Br-loss channel forming AlF2⁻ in DEA to gaseous AlF2Br
functional: CCSD(T)//ωB97X-D3(BJ)
remark: not checked against measurements
thermochemical threshold energy at 0 K: 2.28 eV

the gas-phase dissociation TiCpH3 → TiCpH2 + H
functional: B2GP-PLYP-D3(BJ)//ωB97X-D3(BJ)
remark: not checked against measurements
bond dissociation energy at 0 K: 2.40 eV

the reaction W(OH)Cl4* → WCl4* + OH* on W(110)
functional: RPBE//rev-vdW-DF2
activation barrier from the adsorbed reactant: 0.15 eV

monoclinic (P21/c) HfO2 with Er on 6.25% of the cation sites and compensating vacancies on 1.56% of the O sites, clamped to the polar phase's (111) plane at +2% biaxial strain, in its own lowest orientation, one quasi-random Hf30Er2O63 cell
functional: r²SCAN+rVV10
mean Born effective charge of Er: 3.86 e
mean Born effective charge of Hf: 5.12 e
mean Born effective charge of O: -2.56 e

reaction 2 Ni(Me-amd)2(g) + SiH2Cl2(g) → Ni2Si(s) + 3 HMe-amd(g) + CH3NCCH2(g) + HCN(g) + 2 HCl(g), HMe-amd: N,N'-dimethylacetamidine, Me-amd: N,N'-dimethylacetamidinate
functional: rev-vdW-DF2
remark: this method missed its lab check, putting depositions too far uphill
electronic reaction energy: 0.84 eV
reaction free energy with each gas at 1 bar (200 °C): -2.20 eV
reaction free energy with each gas at 1 bar (300 °C): -2.79 eV
reaction free energy with each gas at 1 bar (400 °C): -3.38 eV

rock salt GaN with Mg on 16.7% of the cation sites and Zr on 16.7% of the cation sites, stress-free, one quasi-random Ga32Mg8Zr8N48 cell
functional: PBEsol
remark: not checked against measurements
lattice constant a: 4.318 Å

gas-phase reaction InH2(NiPr2) → InH2 + NiPr2
functional: a collision-limit estimate on r²SCAN-D4//PBE0-D3(BJ)
remark: not checked against measurements
log10 of an upper bound on the high-pressure rate constant in s⁻¹ (200 °C): -7.1
log10 of an upper bound on the high-pressure rate constant in s⁻¹ (300 °C): -2.6
log10 of an upper bound on the high-pressure rate constant in s⁻¹ (400 °C): 0.5

gas-phase reaction [Li(OMe)]2 → 2 Li(OMe)
functional: a collision-limit estimate on ωB97M(2)//PBE0-D3(BJ)
remark: not checked against measurements
log10 of an upper bound on the high-pressure rate constant in s⁻¹ (200 °C): -9.4
log10 of an upper bound on the high-pressure rate constant in s⁻¹ (300 °C): -4.9
log10 of an upper bound on the high-pressure rate constant in s⁻¹ (400 °C): -1.7

Si(100)-(2×1), with one Cl on each dimer atom, C atom (in C2HF3O2; bonded to 3 F and C) of reacted CF3COOH (inserted into a surface Si-Si bond), coverage 0.85 per nm²
functional: PBEsol ΔSCF on r²SCAN+rVV10 geometries
remark: other products may be lower; less sure, as electrons probably drifted into a level that the hole pulls down
core-level C 1s binding energy (from the vacuum level of the adsorbate-free surface, calibrated to one measured line): 297.16 eV

glassy ZrO2, reaction Zr-O + H2 → Zr-H + H-O of one molecule with one Zr-O bond, with the unreacted molecule adjacent to a single typical 2.13 Å bond, target Zr 6-fold coordinated by O, leaving O 3-fold by Zr at 110° and 143° to the bond
functional: r²SCAN+rVV10
remark: a learned potential made the glass; other bonds change too
Bader charge of the attacked Zr: 2.64 e
Bader charge of the leaving O: -1.30 e
Bader charge of the molecule's attacking H: 0.00 e
Bader charge of the transferred H: -0.01 e

amorphous ternary oxide containing indium and gallium in a mole ratio of 1 to 1, In atom (neighbours O at 2.07, 2.14, 2.19, 2.23, 2.25 and 2.51 Å; nearest metal Ga at 2.98 Å; 4.07 Å from the defect) at an O vacancy (charge +1; the missing O was bonded to 1 In and 2 Ga; nearest metals Ga at 1.7 Å, Ga at 2.0 Å, In at 2.3 Å, In at 3.5 Å and In at 3.5 Å)
functional: r2SCAN
remark: a learned potential made the glass; this form is never the stable one in HSE06
net s spin on the atom (in its PAW sphere): 0.004 electrons
net p spin on the atom (in its PAW sphere): 0.002 electrons
net d spin on the atom (in its PAW sphere): 0.001 electrons

2H-MoTe2 [P63/mmc], Al on Mo's site
functional: r²SCAN+rVV10 with HSE06 band edges
remark: not converged with the cell's size; a charge may not be stable; this method missed its lab check
transition level above valence band (+1/0): 0.29 eV
transition level below conduction band (+1/0): 0.90 eV

reactant complex of the gas-phase oxidative addition Ru(tmm)(CO)2 + Si2H6 → Ru(SiH3)2(tmm)(CO)2, singlet; tmm: trimethylenemethane
functional: r²SCAN-D4//ωB97X-D3(BJ)
remark: not checked against measurements
enthalpy at 298 K relative to the separated reactants: -114.3 kJ/mol

Si on Ti's site in amorphous Ti38B25N37, mean over sites
functional: r2SCAN
remark: a learned potential made the glass
Bader charge of Si: 2.38 e
Bader volume of Si: 6.2 Å³
magnetic moment of Si: 0.0 μB
distance from Si to its nearest atom: 1.79 Å

amorphous SiO2 with 4.1 OH per nm², bis(cyclopentadienyl)ruthenium adsorbed on a full inhibitor layer of butylphosphonic acid (bound by BuPO3H2 + OH* → PC4H10O3* + H2O; 3.4 per nm²), less one molecule per cell,, 1.45 nm² cell, gas at 10 Pa
functional: transition-state theory on HSE06-D3(BJ)//r²SCAN+rVV10
remark: not checked against measurements; one patch of a glass that a learned potential made; the slab has a lower form; with estimated vibrations
log10 of the equilibrium fractional coverage by the intact molecule, ignoring reactions (250 °C): -3.8

β-Si3N4(0001) with 6.0 NH2 and 6.0 NH per nm², etch step (*N)2(*NH)SiF + CH2F2(g) → (*N)2SiF2 + *NH(CH2F) (CH2F2 breaking the Si-N back bond (to *NH)), 1.50 nm² cell
functional: r²SCAN+rVV10
remark: other bonds change too
zero-point correction to the reaction energy (from the separated reactants to the product): 0.07 eV

amorphous In-Ga-Zn oxide (In:Ga:Zn = 4:2:3), 13 O atoms (those within 4 Å of the defect) at an O vacancy (charge +2; the missing O was bonded to 2 In, 1 Ga and 1 Zn; nearest metals Zn at 2.0 Å, In at 2.2 Å, Ga at 2.3 Å, In at 2.6 Å and Zn at 3.1 Å)
functional: r2SCAN
remark: not checked against measurements; a learned potential made the glass; without the cell's charged background, about 0.2 eV higher per unit of positive charge
mean initial-state O 1s binding-energy shift (relative to the same atoms without the defect): 0.05 eV

reaction CoCp(CO)2* → CoCp(CO)* + CO* on Co/Si-terminated CoSi(100)
functional: optB88-vdW//rev-vdW-DF2
remark: this method puts whole depositions too far uphill
reaction energy (each species adsorbed separately): -1.16 eV

CH3CH(CH3)O* → CH3C(CH3)O* + H* on Ir(111)
functional: rev-vdW-DF2
remark: not checked against measurements
reaction energy (each species adsorbed separately): -0.27 eV

single water molecule incorporated molecularly or as two hydroxyl groups in amorphous InGaZnO4 with a low density of 5.24 g cm⁻³, at a site beside a void where it rests at charge 0 as two hydroxyls, with O bonded to Ga at 1.89 Å, In at 2.20 Å, and O bonded to Zn at 2.11 Å, Zn at 2.12 Å, In at 2.28 Å
functional: HISS
remark: a learned potential made the glass; not checked against measurements, and a related check on crystals missed; one site in one model; includes a lasting rearrangement of the glass
energy as two hydroxyls less that as the whole molecule: -0.23 eV

electron-induced ion-pair dissociation of gaseous SiCl(NH3) into NH3⁺ and SiCl⁻
functional: ωB97M-V//ωB97X-D3(BJ)
remark: not checked against measurements
thermochemical threshold energy at 0 K: 9.84 eV

the gas-phase ion-pair formation e⁻ + BMe2Et → BMeEt⁺ + CH3⁻ + e⁻
functional: ωB97M-V//ωB97X-D3(BJ)
remark: not checked against measurements
thermochemical threshold energy at 0 K: 10.22 eV

chromium–germanium neutral-atom pair in isolation, lowest-energy state found, separate α and β spatial orbitals
functional: scalar-relativistic r²SCAN
expectation value of S² (0.6 Å apart): 0.00
expectation value of S² (0.7 Å apart): 0.00
expectation value of S² (0.8 Å apart): 0.00
expectation value of S² (0.9 Å apart): 0.00
expectation value of S² (1 Å apart): 0.00
expectation value of S² (1.1 Å apart): 2.02

SiF3N(CH3)2* → SiF2N(CH3)2* + F* on the Mo/Si-terminated (110) surface of tetragonal MoSi2
functional: rev-vdW-DF2
remark: this method missed its lab check; DFT didn't follow the whole path
activation barrier from the adsorbed reactant: 0.39 eV
energy of the transition state relative to the gas-phase reactant: -0.34 eV